Ta16GeC8As7 (P-6m2) was studied in r2SCAN, where its modulus of elasticity in shear equals 139 GPa and its E-modulus equals 347 GPa.

Within PBEsol, HfTi2N2 (No. 71) is found to have a modulus of elasticity in shear of 141 GPa and an E-modulus of 348 GPa.

Within r2SCAN, Ra3WN4 (Pbca) is found to have a modulus of elasticity in shear of 19 GPa and an E-modulus of 51 GPa.

Within r2SCAN, Zr2TiC2 (No. 12) is found to have a modulus of elasticity in shear of 120 GPa and an E-modulus of 293 GPa.

Mn2CoGe (Imm2) was studied in r2SCAN, where its modulus of elasticity in shear equals 44 GPa and its E-modulus equals 117 GPa.

Nb15PtC8 (No. 8) was studied in r2SCAN, where its modulus of elasticity in shear equals 116 GPa and its E-modulus equals 298 GPa.

Pt5SnP (No. 123) was studied in r2SCAN, where its modulus of elasticity in shear equals 42 GPa and its E-modulus equals 118 GPa.

Within r2SCAN, ZrCoNi (No. 74) is found to have a modulus of elasticity in shear of 71 GPa and an E-modulus of 185 GPa.